orthorhombic BaCu2GeSe4 (I222), under biaxial strain of +0.75% in the (001) plane by DFT (r2SCAN) → longest Ge–neighbour distance in the first coordination sphere 2.384 Å, strain component in the direction normal to (001) -0.621 %
B11 TiAg, +2.4% [110] uniaxial strain by HISS → lowest q = 0 optical phonon frequency ν_opt (minus sign if imaginary) 87.18 1/cm
trigonal SrNiTeO6 (P312), +3.6% biaxial strain in (0001), no Poisson relaxation by hybrid DFT (HSE06) → calculated E_gap 2.89 eV
rhombohedral BaRuPb2O6 (R-3) by AM05+SOC → magnetization M 0.15 μB/atom
tetragonal YTi2AlC (P4/mmm) by DFT (PBEsol) → electronic density of states near the Fermi level (within about 0.4 eV) 0.730 states/eV per atom, G_VRH 87.37 GPa, modulus of elasticity (Hill average) 212.7 GPa, highest Gamma-point phonon wavenumber of the calculated cell 627.8 1/cm, polycrystalline Poisson's ratio ν (Hill average) 0.217, speed of sound (longitudinal, polycrystalline) 7.402 km s⁻¹
orthorhombic Mg4YSc3Ir2 (Amm2), under biaxial strain of -0.75% in the (010) plane by DFT (r2SCAN) (remark: doubtful: two programs disagree under PBEsol) → c-axis length 21.17 Å
rhombohedral Rb4NaH5 (R-3m) by DFT (r2SCAN) → lowest q = 0 optical phonon frequency ν_opt (minus sign if imaginary) 33.58 1/cm, average ε∞ 2.727, zero-frequency electronic refractive index (directional average) 1.651, birefringence Δn (ne − no) 0.001
Cs2K2ZnP2 (R-3m), +1.5% biaxial strain in the (11-20) plane by WC → V/N 38.0 Å³/atom
trigonal Ba2OsO6 (P-3m1) by DFT (PBEsol) (remark: doubtful: two programs disagree under PBEsol) → average ε∞ 6.324, zero-frequency electronic refractive index (directional average) 2.515
tetragonal Hg2GeSiBi4 (I-4) by DFT (r2SCAN) → formation energy per atom 0.23 eV per atom
monoclinic NaLi3Be2S4 (Cm) by hybrid DFT (HSE06) → calculated direct gap Eg,dir 5.135 eV
monoclinic Gd3Na2InS6 (C2/m) by DFT (r2SCAN) → transverse acoustic velocity vT in polycrystalline form 2.385 km s⁻¹, Debye temperature (elastic) 271.4 K
cubic Mg3ZnO4 (Pm-3m), -4.5% [111] uniaxial strain, lateral dimensions fixed by hybrid DFT (HSE06) → calculated direct gap Eg,dir 5.513 eV
Ca2MgTe2S (Immm) by r2SCAN+D4 → average ε∞ 5.762, zero-frequency electronic refractive index (directional average) 2.400
RbC2N2Br (C2/m), -2.25% biaxial strain in the (001) plane by DFT (PBEsol) → a 7.725 Å, unit-cell edge length b 4.527 Å, c-axis length 9.663 Å, D_calc 2.182 g/cc, ⟨dNN⟩ 1.626 Å, smallest first-neighbour distance of bromine 2.096 Å
rhombohedral BaIrNiCu (R3m) by rMS-RPBEl → electronic density of states near the Fermi level (within about 0.2 eV) 0.700 states/eV per atom, average electron speed at the Fermi level 2.433 10⁵ m/s
InGaZnO4 (R3m), -3% uniaxial strain along [11-20] by LC-ωPBE → V/N 11.3 Å³/atom
InAl3P4 (P-4m2), at 0.5 GPa by GW (G0W0 from HSE06) → calculated direct gap Eg,dir 2.586 eV
trigonal BaAl2ZrO6 (P-3m1) by DFT (LDA) (remark: doubtful: it includes the strain energy of another functional's geometry) → formation energy per atom -3.17 eV per atom
rhombohedral GaAl3BAs5 (R3m), under biaxial strain of -0.75% in the (0001) plane by DFT (r2SCAN) (remark: without LO-TO splitting) → highest phonon wavenumber at q = 0 (without LO–TO splitting) 632 1/cm
BiS2 (P-1), on the lattice of BiSe2 by HSE06+D3(BJ) → calculated direct gap Eg,dir 1.472 eV
rhombohedral Cu2Ge2STe3 (R3m) by MACE-MPA-0 (machine-learned potential) → V/N 22.0 Å³/atom
cubic LiTaRuSi (F-43m) by PBEsol+DMFT → highest long-lived on-site d-electron moment in the paramagnetic (PM) phase 0.049 Bohr magnetons, largest instantaneous d-electron local moment 1.455 Bohr magnetons
orthorhombic Ti2TaPd3Ge3 (Amm2) by DFT (r2SCAN) → V/N 15.6 Å³/atom
Au5Cu3 (P4/mmm) by PET-OMAD-S (machine-learned potential) → V/N 14.9 Å³/atom
β-strontium carbodiimide, under 4 GPa pressure by DFT (PBEsol) → lowest q = 0 optical phonon frequency ν_opt (minus sign if imaginary) 232.6 1/cm
tetragonal Cs2PtF4Cl2 (I4/mmm) by DFT (PBEsol) → formation energy per atom -1.90 eV per atom
arsenopyrite-type iridium dinitride, under biaxial strain of -1.2% in the (010) plane by DFT (PBEsol) → lowest q = 0 optical phonon frequency ν_opt (minus sign if imaginary) 180.2 1/cm
AlNbO4 (F-43m) by DFT (PBEsol) (remark: doubtful) → hole effective mass (harmonic mean over directions) 2.311 m_0
tetragonal Y3ScCu4 (P4/mmm), at the lattice parameters of Y3ScIr4 by DFT (LDA) → electronic density of states near the Fermi level (within about 0.2 eV) 0.663 states/eV per atom
TiPd3Si8 (Pm-3m), on the lattice of NiPd3Si8 by SevenNet-0 (machine-learned potential) → lowest q = 0 optical phonon frequency ν_opt (minus sign if imaginary) -79.69 1/cm
tetragonal CuSc4AlTe8 (P-42m), at the lattice parameters of CuIn4AlTe8 by DFT (PBEsol) → calculated direct gap Eg,dir 0.821 eV